{"formula": "rhombohedral PbSn", "sg": "R-3m, rhombohedral", "case": "uniaxially strained by -2% along [1-100]", "xc": "r2SCAN", "density of states within about 0.2 eV of the Fermi level [states/eV per atom]": 0.161, "energy relative to the unstrained cell [meV/atom]": 1.938, "uniaxial stress, positive in tension [GPa]": -0.815}
{"formula": "tetragonal La2Rh4NiPdB2", "sg": "I4/mmm, tetragonal", "case": "uniaxially strained by +3% along [001]", "xc": "rev-vdW-DF2", "density of states within about 0.2 eV of the Fermi level [states/eV per atom]": 0.212}
{"formula": "Co3Si", "sg": "P63/mmc", "case": "+2% biaxial strain in the (10-10) plane", "xc": "PBEsol", "density of states within about 0.2 eV of the Fermi level [states/eV per atom]": 1.189, "energy relative to the unstrained cell [meV/atom]": 12.83, "mean in-plane stress, positive in tension [GPa]": 9.770}
{"formula": "NaBVO4", "sg": "I-4", "xc": "PBEsol", "density of states within about 0.2 eV of the Fermi level [states/eV per atom]": 0.410, "spin polarisation near the Fermi level [%]": 100, "shear modulus (Hill average) [GPa]": 29.79, "Young's modulus (Hill average) [GPa]": 78.23, "elastic constant C11 [GPa]": 116.5, "elastic constant C12 [GPa]": 38.83}
{"formula": "tetragonal MgTiCu2", "sg": "P4/mmm, tetragonal", "xc": "PBEsol", "density of states within about 0.2 eV of the Fermi level [states/eV per atom]": 0.665, "mean Fermi velocity [10⁵ m/s]": 3.714, "spin polarisation near the Fermi level [%]": 21.39, "shear modulus (Hill average) [GPa]": 40.07, "Young's modulus (Hill average) [GPa]": 105.8, "elastic constant C11 [GPa]": 117.0}
{"formula": "Ba2SrRuO6", "sg": "I4/m", "xc": "vdW-DF2", "remark": "not the ground state", "density of states within about 0.2 eV of the Fermi level [states/eV per atom]": 0.523, "spin polarisation near the Fermi level [%]": 95.00, "largest spin moment on one atom [μB]": 1.208}
{"formula": "orthorhombic Cu4Si", "sg": "Cmmm, orthorhombic", "xc": "r2SCAN+SOC", "density of states within about 0.2 eV of the Fermi level [states/eV per atom]": 0.335}
{"formula": "hcp Co", "sg": "P63/mmc", "case": "+4.5% shear strain between [1-100] and [0001]", "xc": "rMS-RPBEl", "density of states within about 0.2 eV of the Fermi level [states/eV per atom]": 0.714, "mean Fermi velocity [10⁵ m/s]": 3.702, "spin polarisation near the Fermi level [%]": -60.39}
{"formula": "SrCuIn2Sn", "sg": "I4mm", "xc": "r2SCAN", "density of states within about 0.2 eV of the Fermi level [states/eV per atom]": 0.241, "Drude plasma energy (mean over directions) [eV]": 4.584, "Drude plasma energy (in the basal plane) [eV]": 5.260, "Drude plasma energy (along c) [eV]": 2.773, "resistivity times mean free path, ρλ (mean over directions) [10⁻¹⁶ Ω m²]": 22.29, "resistivity times mean free path, ρλ (in the basal plane) [10⁻¹⁶ Ω m²]": 17.35}
{"formula": "alpha-titanium", "sg": "P63/mmc, hexagonal", "case": "uniaxially strained by +0.5% along [11-20]", "xc": "r2SCAN+rVV10", "density of states within about 0.2 eV of the Fermi level [states/eV per atom]": 0.923, "mean Fermi velocity [10⁵ m/s]": 3.141, "energy relative to the unstrained cell [meV/atom]": 0.062, "uniaxial stress, positive in tension [GPa]": 0.692}
{"formula": "tetragonal MnGaGe", "sg": "P4/nmm, tetragonal", "case": "shear strain of +0.75% between the [110] and [001] directions", "measured": "unstrained MnGaGe (Cu2Sb type, P4/nmm): ordered moment = 1.66 μB (for Mn, M(I) site)", "xc": "r2SCAN", "density of states within about 0.2 eV of the Fermi level [states/eV per atom]": 0.507, "spin polarisation near the Fermi level [%]": -23.95, "largest spin moment on one atom [μB]": 3.314, "energy relative to the unstrained cell [meV/atom]": 0.173, "shear stress [GPa]": 0.472}
{"formula": "L12 ScIr3", "sg": "Pm-3m", "xc": "MS2", "density of states within about 0.2 eV of the Fermi level [states/eV per atom]": 1.005, "mean Fermi velocity [10⁵ m/s]": 4.012}
{"formula": "orthorhombic In4BSb5", "sg": "Imm2, orthorhombic", "case": "biaxial ε∥ = -0.5%, (001) plane", "xc": "LDA", "density of states within about 0.2 eV of the Fermi level [states/eV per atom]": 0.049}
{"formula": "tetragonal TiIrRhAl", "sg": "I-4m2, tetragonal", "xc": "PBEsol", "density of states within about 0.2 eV of the Fermi level [states/eV per atom]": 0.274, "mean Fermi velocity [10⁵ m/s]": 6.130, "shear modulus (Hill average) [GPa]": 115.4, "Young's modulus (Hill average) [GPa]": 297.2, "elastic constant C11 [GPa]": 356.2, "elastic constant C12 [GPa]": 177.6}
{"formula": "tetragonal CaAlLaAg", "sg": "P4mm, tetragonal", "case": "in the unit cell of CaMgLaAg", "xc": "r2SCAN", "remark": "doubtful", "density of states within about 0.2 eV of the Fermi level [states/eV per atom]": 0.656, "mean Fermi velocity [10⁵ m/s]": 2.762}
{"formula": "HfRuCoAl", "sg": "F-43m", "case": "on the lattice of HfRuIrAl", "xc": "LAK", "remark": "doubtful: the cells may be in different spin or electronic states, so their differences needn't come from the stated change", "density of states within about 0.2 eV of the Fermi level [states/eV per atom]": 0.148}
{"formula": "rhombohedral Zr2N", "sg": "R-3m, rhombohedral", "xc": "HSE06", "density of states within about 0.2 eV of the Fermi level [states/eV per atom]": 0.569, "mean Fermi velocity [10⁵ m/s]": 5.002}
{"formula": "tetragonal ScZrCoZn", "sg": "P4mm, tetragonal", "case": "shear strain of +1.5% between the [001] and [100] directions", "xc": "PBEsol+SOC", "density of states within about 0.2 eV of the Fermi level [states/eV per atom]": 0.812, "largest spin moment on one atom [μB]": 0.800, "largest orbital moment on one atom, in size [μB]": 0.040}
{"formula": "orthorhombic nickel monoboride", "sg": "Pnma, orthorhombic", "xc": "PBEsol", "density of states within about 0.2 eV of the Fermi level [states/eV per atom]": 0.406, "shear modulus (Hill average) [GPa]": 120.7, "Young's modulus (Hill average) [GPa]": 316.6, "energy relative to the Cmcm structure [meV/atom]": 3.70, "Poisson's ratio (Hill average)": 0.311, "longitudinal speed of sound in a polycrystal [km/s]": 7.754}
{"formula": "AlB2-type magnesium diboride", "case": "shear strain of +3% between the [1-100] and [11-20] directions", "xc": "WC", "density of states within about 0.2 eV of the Fermi level [states/eV per atom]": 0.235, "mean Fermi velocity [10⁵ m/s]": 8.366, "energy relative to the unstrained cell [meV/atom]": 4.874, "shear stress [GPa]": 5.298}
{"formula": "trigonal TiV5", "sg": "P-3m1, trigonal", "xc": "AM05", "density of states within about 0.2 eV of the Fermi level [states/eV per atom]": 1.740}
{"formula": "orthorhombic La2YTi", "sg": "Pmmm, orthorhombic", "xc": "r2SCAN+SOC", "density of states within about 0.2 eV of the Fermi level [states/eV per atom]": 1.321, "mean Fermi velocity [10⁵ m/s]": 2.884}
{"formula": "monoclinic NbMnTe4", "sg": "P2/m, monoclinic", "case": "in the unit cell of IrMnTe4", "xc": "HSE06", "density of states within about 0.2 eV of the Fermi level [states/eV per atom]": 0.311, "spin polarisation near the Fermi level [%]": 65.34, "largest spin moment on one atom [μB]": 4.111}
{"formula": "tetragonal Pt2NiRu5", "sg": "I4/mmm, tetragonal", "case": "in the unit cell of Co2NiRu5", "xc": "MS0", "density of states within about 0.2 eV of the Fermi level [states/eV per atom]": 1.001}